First-principles data

formula; symmetry; functional; result; observed
Fe3AlC; R-3m; r2SCAN; D(EF) 0.64 per eV per atom; -
C15H13FN2O; C2; r²SCAN+rVV10 shifted to the HSE06 gap; "refractive index at 589 nm normal to the ab plane 1.76; refractive index along the b axis at 589 nm 1.81; refractive index n along [100] at λ = 589 nm 1.91"; -
silver indium diselenide (AgInSe2); R3m; r²SCAN+rVV10; compression modulus 50 GPa; AgInSe2 (chalcopyrite, I-42d): bulk modulus 42 GPa
CaSc2Pd4Ge4; Immm; r2SCAN; "ε2^inter(3 eV) 14; ε2^inter(5 eV) 7.2"; -
Cu2 Mg1 Pt3; Cmmm; r2SCAN; "Pt 5d electron count per atom (filled states) 9.2; Pt 5d-band center vs. EF (occupied states) -2.99 eV; Cu 3d electron count per atom (filled states) 9.7; Cu 3d-band center vs. EF (occupied states) -2.33 eV"; -
CaAu2Zn9; I41/amd; r2SCAN; calculated electronic band gap Eg with SOC included 0.00 eV; -
Ga4 Mg2 Ni1 Pd1; Amm2; r2SCAN; "minimum Ni–Ga interatomic distance 2.44 Å; minimum Pd–Ga interatomic distance 2.57 Å; minimum Mg–Ni interatomic distance 2.59 Å; minimum Mg–Pd interatomic distance 2.63 Å"; -
Mn3 Ni1 O16 P4; Pm; HSE06; calculated band-gap energy 0.00 eV; -